First-principles data

Formula & Space group & Theory & Electron effective mass [electron masses] \\
\hline
Al2ScBa3O8 & C2/m & DFT-r2SCAN & 2.80 \\